Formula & Symmetry & Functional & Result \\
\hline
Ba$_{2}$Se$_{3}$ & I4$_{1}$md, No. 109 & r2SCAN+rVV10 shifted to the HSE06 gap & calculated offset of the absorption onset above the band gap 0.01 eV; direct absorption edge (α = 10 μm⁻¹) 4.21 eV; coefficient of direct absorption for 589 nm light 4.0 per μm; theoretical maximum power conversion efficiency of a 0.5 μm thick solar cell from direct absorption 28.3 % \\
YNiTe$_{2}$ & P2/m, No. 10 & r2SCAN+rVV10 & calculated energy gap 0.00 eV \\